Simulation summary

Formula; Space group; System; Theory; Remark; Result
CsPrCdTe3; Cmcm; -; HSE06+D3; 4f moments left out; net magnetic moment 0.00 μB/atom
Er4Pd3Cu; Im-3m; -; r²SCAN; -; bulk modulus 98 GPa
Ca3Si2O7; P21/c; nitrogen interstitial defect; the study of a defect (r2SCAN, against HSE06's band edges); -; "defect's formation energy in mid-gap, under the growth that favours it 4.52 eV; interstitial's formation energy in mid-gap, from its element 3.49 eV"
CuGa5Te8; P-42m; -; HSE; -; theoretical band gap 1.04 eV